DFT results

According to DFT-PBEsol, Au at the coincidence interface of Mo(110) with bcc Ta(110) (one solute atom per 0.63 nm², matched at 9:8 surface cells, rotated by 19.5°, Ta strained by 1.1% and 1.1%) (remark: not checked against measurements; an idealized interface, with no sites tried inside the Ta; an atom of the conductor has entered the other material) has a segregation energy from a substitutional site in bulk Mo (negative if bound) (most stable site) of -0.91 eV.
According to TASK on r2SCAN geometries, ZnTe (space group F-43m) doped with Cu to 1.1×10²¹ cm⁻³ (6.25% substitution of Zn) (periodically repeated neutral impurity, at the pure host's r2SCAN+rVV10 lattice constants, SOC not included) (remark: not checked against measurements) has a Fermi level below the valence band edge (undoped host with as many holes in jellium) of 0.257 eV.